| compound | symmetry | functional | remark | ΔE_mix vs. P-6c2 ScZrSe3 and P-6c2 ScZrS3 [meV per atom] |
|---|---|---|---|---|
| ordered ScZrSe0.5S2.5 | Pm, No. 6 | LDA | doubtful: it includes the strain energy of another functional's geometry | 2.064 |